First-principles data

MACE-MPA-0 (machine-learned potential) run on BaSrHfTiO6 (Pmmm), +1.5% uniaxial strain along [001], other dimensions held finished: energy relative to the unstrained cell = 2.799 meV/atom, uniaxial stress, positive in tension = 4.332 GPa
revPBE run on MgZnF4 (Cmmm, no. 65), (001) plane strained biaxially by -2.25%, remaining dimensions unchanged finished: energy relative to the unstrained cell = 8.133 meV/atom, mean in-plane stress, positive in tension = -4.687 GPa
MACE-MPA-0 (machine-learned potential) run on MnOTe (Imm2, no. 44), (001) plane strained biaxially by +2%, remaining dimensions unchanged (remark: doubtful) finished: energy relative to the unstrained cell = 3.344 meV/atom, mean in-plane stress, positive in tension = 1.156 GPa
PBEsol run on La4CuAlO8 (C2/m, no. 12), +2.4% (010) biaxial strain finished: energy relative to the unstrained cell = 9.996 meV/atom, mean in-plane stress, positive in tension = 5.117 GPa